Computed values

With r²SCAN, we obtain for an O atom (bonded to 3 In and 1 Zn; 2.79 Å from the defect) at an O vacancy (charge +2; the missing O was bonded to 4 In; nearest metals In at 2.3 Å, In at 2.4 Å, In at 2.5 Å, In at 2.6 Å and In at 3.6 Å) in amorphous In-Ga-Zn oxide (In:Ga:Zn = 3:1:1) (remark: such values missed their lab check; a learned potential made the glass; the sign means little, as η is near 1) a ¹⁷O C_Q of -2.57 MHz and a quadrupolar asymmetry parameter η$_{Q}$ of 0.97.
With r²SCAN, we obtain for the (30$\bar{3}$2) twin grain boundary in WC-structure TaN (remark: not checked against measurements; a lower structure may exist; the cut leaves faces that lie above the crystal's plain ones) a work of separation, W$_{sep}$ of 4.42 J m⁻².
Calculations on a free-standing (10-10) film of 3 cation layers cut from wurtzite (P63mc) AlN (bare) with r²SCAN+rVV10 (remark: the same calculation in HSE06 missed its lab check; it may have no barrier to the lower form; only metastable; the k-mesh can miss a band edge) yield an ionization energy from the bulk VBM averaged over both surfaces of 6.33 eV.
With LAK on r²SCAN geometries, we obtain for 4H-SiC:Sn (P63mc, [Sn] = 3.0×10²¹ cm⁻³, 6.25% of Si sites) (periodic neutral impurity centers of 3m symmetry, hexagonal site with a first shell of 4 C, pristine r2SCAN lattice vectors, non-SOC calculation) (remark: not checked against measurements; another form is close in energy, and other methods may prefer it) a ΔE$_{V}$ on doping (host-core aligned) of 0.176 eV, a valence-band-edge spectral weight after doping of 71 %, a Sn-projected weight of the valence-band edge of 13 %, a CBM energy of the doped crystal relative to the pristine CBM, after alignment at the host cores of 0.063 eV, an unfolded weight at the conduction band edge E$_{c}$ of 95 % and a percentage contribution of tin to the conduction band minimum (CBM) of 4.6 %.
Calculations on the aqueous cleavage of the Ge-O bond of GeH(GeH3)2-OH (a cluster model of germanium) by HF with H3O⁺ (reactants plus 3 explicit H2O, preformed etchant complex conc. 1 M, associative mechanism) with ωB97M-V/SMD//B3LYP-D4 (remark: this method missed its lab check; the change with temperature is unreliable; rough, as its top isn't a saddle) yield a Δ‡G at 80 °C (greatest increase from the reactants or any preceding local minimum) of 19.3 kJ mol⁻¹ and a log10 of the Eyring rate constant per bond (s⁻¹) at 80 °C and 1 M preassociated etchant of 10.0.
Calculations on a Mo atom (in F6Mo; bonded to 6 F, and to O of the surface) of reacted MoF6 (turned into F6MoO (with O from the slab, on Al)) on amorphous Al2O3 with 7.2 F per nm² (coverage 0.90 per nm²) with r²SCAN on r²SCAN+rVV10 geometries (remark: one small patch, and a learned potential made the glass; the surface is metastable, as it has a lower form; other products may be lower; less sure, as electrons probably drifted into a level that the hole pulls down) yield a Mo Bader charge (core-hole state, incl. hole charge) of 2.70 e and a change in adsorbate Bader electron population from the ground state to the core-hole state (overestimates electron transfer) of 0.76.
With HSE06, we obtain for cobalt in an interstitial position in 2H-moly disulfide (remark: a lower state may be missing; less sure for a partly filled d or f shell; this method missed its lab check) a (1+/0) level relative to the valence band maximum of 1.08 eV and a (1+/0) level's depth below the conduction band minimum of 0.37 eV.
Calculations on AlMe2Cl adsorbed on amorphous SiO2 with 4.1 Si-CH3 per nm² (undissociated, 0.69 molecules/nm²) with r²SCAN+rVV10 (remark: not checked against measurements; one small patch, and a learned potential made the glass; counts from the monomer, though the vapour can be largely dimers) yield a ΔE$_{ads}$ (negative means binding) of -0.99 eV.